First-principles data

According to r2SCAN+U, FeGe2O7Sm [P21/c] has a single-crystal elastic constant C44 of 61.1 GPa, a single-crystal elastic constant C55 of 55.7 GPa, a single-crystal elastic constant C66 of 54.6 GPa, a single-crystal elastic constant C15 of 11.5 GPa, a single-crystal elastic constant C25 of -1.0 GPa and a single-crystal elastic constant C35 of -33.2 GPa.

At the r2SCAN+rVV10 level, CoSe6Ta2 [P-1] shows a single-crystal elastic constant C11 of 163 GPa, a single-crystal elastic constant C12 of 10.6 GPa, a single-crystal elastic constant C13 of 23.6 GPa, a single-crystal elastic constant C22 of 39.2 GPa, a single-crystal elastic constant C23 of 17.4 GPa and a single-crystal elastic constant C33 of 143 GPa.

At the DFT-r2SCAN level, CaGeIr [P4/nmm] shows a single-crystal elastic constant C11 of 187 GPa, a single-crystal elastic constant C12 of 59.9 GPa, a single-crystal elastic constant C13 of 49.7 GPa, a single-crystal elastic constant C33 of 90.5 GPa, a single-crystal elastic constant C44 of 41.3 GPa and a single-crystal elastic constant C66 of 91.9 GPa.

According to DFT-r2SCAN, FeHC5O4 [C2/m] has a single-crystal elastic constant C46 of 9.6 GPa.

At the DFT-r2SCAN level, Ga3RuSc4 [P4/mmm] shows a single-crystal elastic constant C11 of 160 GPa, a single-crystal elastic constant C12 of 68.6 GPa, a single-crystal elastic constant C13 of 75.9 GPa, a single-crystal elastic constant C33 of 122 GPa, a single-crystal elastic constant C44 of 75.2 GPa and a single-crystal elastic constant C66 of 75.1 GPa.

According to DFT-r2SCAN, ordered Sr0.5Ca0.5Sn [Pmc21] has a single-crystal elastic constant C11 of 80.7 GPa, a single-crystal elastic constant C12 of 21.5 GPa, a single-crystal elastic constant C13 of 23.4 GPa, a single-crystal elastic constant C22 of 64.1 GPa, a single-crystal elastic constant C23 of 23.5 GPa and a single-crystal elastic constant C33 of 59.6 GPa.

At the DFT-r2SCAN level, BaP8 [P-1] shows a single-crystal elastic constant C24 of 6.0 GPa, a single-crystal elastic constant C25 of -5.2 GPa, a single-crystal elastic constant C26 of -8.4 GPa, a single-crystal elastic constant C34 of 12.0 GPa, a single-crystal elastic constant C35 of -10.2 GPa and a single-crystal elastic constant C36 of -2.4 GPa.

According to r2SCAN+U, Ba3CoMn2O9 [C2/m] has a single-crystal elastic constant C44 of 48.1 GPa, a single-crystal elastic constant C55 of 49.8 GPa, a single-crystal elastic constant C66 of 72.3 GPa, a single-crystal elastic constant C15 of -2.9 GPa, a single-crystal elastic constant C25 of 2.1 GPa and a single-crystal elastic constant C35 of 2.7 GPa.

According to r2SCAN+rVV10, As2O3 [P21] has a single-crystal elastic constant C44 of 8.8 GPa, a single-crystal elastic constant C55 of 12.1 GPa, a single-crystal elastic constant C66 of 25.9 GPa, a single-crystal elastic constant C15 of -5.1 GPa, a single-crystal elastic constant C25 of 2.2 GPa and a single-crystal elastic constant C35 of -3.2 GPa.

According to DFT-r2SCAN, MgPdScZn [F-43m] has a single-crystal elastic constant C11 of 122 GPa, a single-crystal elastic constant C12 of 76.8 GPa and a single-crystal elastic constant C44 of 57.0 GPa.

According to r2SCAN+rVV10, YAgTe2 [P-421m] has a single-crystal elastic constant C11 of 69.6 GPa, a single-crystal elastic constant C12 of 34.1 GPa, a single-crystal elastic constant C13 of 38.4 GPa, a single-crystal elastic constant C33 of 63.9 GPa, a single-crystal elastic constant C44 of 26.9 GPa and a single-crystal elastic constant C66 of 38.7 GPa.

According to DFT-r2SCAN, Sr2Pd3O8 [R-3m] has a single-crystal elastic constant C11 of 198 GPa, a single-crystal elastic constant C12 of 101 GPa, a single-crystal elastic constant C13 of 84.0 GPa, a single-crystal elastic constant C33 of 161 GPa, a single-crystal elastic constant C44 of 33.9 GPa and a single-crystal elastic constant C14 of -11.4 GPa.